Calculated properties

Q: What does DFT (r2SCAN) give for KNiO2 (space group C2/m, no. 12)?
A: The formation energy is -1.3 eV/atom.

Q: What does DFT (r2SCAN) give for chalcopyrite BeSiN2 (space group I-42d)?
A: The ρ is 3.25 g cm⁻³, the signed distance to the hull of all other phases (positive above) is -141 meV per atom and the cohesive energy Ec is 5.91 eV/atom.
When BeSiN2 (wurtzite, P63mc) is measured, the density is 3.12 g/cm³ (pycnometric).